Formula & System & Method & Remark & non-dissociative adsorption energy (negative if bound) [eV] \\
\hline
a-SiO₂ (4.1 OH/nm²) & tetrakis(dimethylamido)hafnium adsorbed on a full inhibitor layer of butyl(dimethylamino)dimethylsilane (bound by SiMe2(nBu)(NMe2) + H* → SiC6H15* + C2H7N; 2.1 per nm²), 1.45 nm² cell & HSE06-D3(BJ)//r2SCAN+rVV10 & not checked against measurements; one patch of a glass that a learned potential made; the slab has a lower form & -0.91 \\
W(110) (clean surface) & ethanol adsorbed, 1.13 nm² cell & optB88-vdW//r2SCAN+rVV10 & not checked against measurements & -1.00 \\